Computed values

Task: estimate the DFT (PBE) result for orthorhombic aluminum yttrium nitride (Al2YN3) (#71).
Answer: direction-averaged hole mass m_h (harmonic mean) 0.403 m₀

Q: What does DFT (PBEsol) give for tetragonal strontium iron niobium oxide (Sr2FeNbO6) (#123)?
A: The volume per atom is 12 Å³ per atom.

Task: estimate the r2SCAN+rVV10 result for orthorhombic tin bismuth tantalum oxide (Sn2BiTaO6) (#38).
Answer: theoretical minimum direct band gap 2.674 eV

Task: estimate the DFT (PBE) result for CoAg2Al2 (R-3m) (no spin).
Answer: volume per atom 15 Å³ per atom

Q: What does PBE+D3(BJ) give for monoclinic Br2Cl3F3 (#8) (-3.6% uniaxial strain along [010])?
A: The theoretical minimum direct band gap is 1.490 eV.

Task: estimate the DFT (PBEsol) result for a free-standing 2D crystal of PtSSe (+1.5% biaxial strain in its plane).
Answer: electron affinity 4.5 eV

Q: What does HSE06@PBE give for layered alpha-LiAlO2 (+2.4% biaxial strain in the (0001) plane, other dimensions held)?
A: The theoretical E_gap is 7.6 eV.

Task: estimate the MS2 result for rhombohedral scandium gallium aluminum oxide (ScGa2AlO6) (#146).
Answer: conduction-band effective mass 0.35 m₀

Q: What does r2SCAN+D3(BJ) give for trigonal W3NbS4Te4 (#156) (+1.2% biaxial strain in the (0001) plane)?
A: The lattice strain Δd/d_0 of the (0001) planes is -0.443 %.

Task: estimate the MACE-MPA-0 (machine-learned potential) result for monoclinic Co-Pt-Cu compound CoPt2Cu (#10) (remark: without LO-TO splitting).
Answer: maximum zone-center phonon frequency (no LO-TO splitting) 227 1/cm

Task: estimate the SevenNet-l3i5 (machine-learned potential) result for CaPd2As2 (I4/mmm) (+3% biaxial strain in the (001) plane).
Answer: strain energy 6.757 meV/atom and average in-plane stress (σ_xx + σ_yy)/2 (tensile > 0) 1.775 GPa

Task: estimate the rev-vdW-DF2 result for monoclinic Ge4SSe2Te (#6) (-1% biaxial strain in the (001) plane).
Answer: longest center-to-vertex distance in the S coordination polyhedron 2.515 Å and lattice strain Δd/d_0 of the (001) planes 0.484 %

Q: What does PET-OMAD-S (machine-learned potential) give for monoclinic scandium indium aluminum nitride (ScInAlN3) (#15)?
A: The shear modulus (VRH average) is 121.4 GPa, the Hill Young's modulus E_H is 301.6 GPa, the highest Γ-point phonon frequency of the simulation cell is 673.8 1/cm, the ΔE relative to the Imm2 configuration is 1.736 meV/atom, the polycrystalline Poisson's ratio ν (Hill average) is 0.242 and the longitudinal acoustic velocity (polycrystalline average) is 7.782 km/s.

Q: What does DFT (PBEsol) give for TiRu (P4/nmm)?
A: The density of states within about 0.2 eV of the Fermi energy is 0.839 states/eV per atom and the average v_F is 3.280 10⁵ m/s.

Task: estimate the SevenNet-l3i5 (machine-learned potential) result for tetragonal Co-Hf-Ga compound Co2HfGa2 (#139) (+1% uniaxial strain along [001]).
Answer: volume per atom 15 Å³ per atom

Q: What does r2SCAN+rVV10 give for Ga5AlSb6 (P3m1) (at 3 GPa)?
A: The conduction-band effective mass is 0.08 m₀.

Q: What does DFT (PBE) give for tetragonal Ag3Cl2Br (#139)?
A: The conduction-band effective mass is 0.24 m₀.

Task: estimate the DFT (PBE) result for orthorhombic PbMgSSe (#25).
Answer: calculated density 5.357 g/cm^3, ⟨d_NN⟩ 2.671 Å, a-axis length 4.229 Å, lattice parameter b 5.652 Å, unit-cell edge length c 4.442 Å and average of the 2 shortest interatomic distances from the Mg site 2.471 Å

Q: What does rSCAN give for PdPtNi2 (P4mm) (on the lattice of CoPtNi2)?
A: The net spin moment is 0.5 μ_B/atom.

Task: estimate the EAM (force field) result for orthorhombic Fe-Pt-Ni compound Fe3PtNi8 (#47) (+3% biaxial strain in the (001) plane, other dimensions held).
Answer: strain energy 20.55 meV/atom and average in-plane stress (σ_xx + σ_yy)/2 (tensile > 0) 8.881 GPa

Q: What does DFT (PBEsol) give for a free-standing 2D crystal of ordered MoS0.5Se1.5?
A: The theoretical minimum direct band gap is 1.601 eV.

Task: estimate the DFT (PBEsol) result for ZnSnP2 (Aem2) (remark: doubtful: it includes the strain energy of another functional's geometry).
Answer: ΔE relative to the I-42d configuration 25.98 meV/atom

Task: estimate the mBJ result for sidorenkite (Na3MnCPO7) (+1.6% uniaxial strain along [010], other dimensions held).
Answer: largest on-site spin moment 4.596 μB

Q: What does PBE0@PBE give for monoclinic CdZn2SeTe2 (#8)?
A: The theoretical E_gap is 2.2 eV.